DFT results

formula & space group & system & theory & result \\
\hline
Ti₄La₃LiO₁₂ & Cm & neutral missing O atom (site 8 of 8), 40-atom cell & r²SCAN & density of states within about 0.4 eV of the Fermi level 0.374 states/eV per atom \\
Ga₂Ag₂Ca (100) surface & P4/nmm & 4.3 Å film & GAM & work function 3.78 eV \\
PtTiS₂Se₂ & Pm & - & rev-vdW-DF2 & calculated widest gap near the Fermi level 0.471 eV; calculated gap between filled and empty levels 0.471 eV \\
MoCoAs₂ (10-10) surface & P6₃/mmc & 14.8 Å film & OFR2 & work function 4.78 eV \\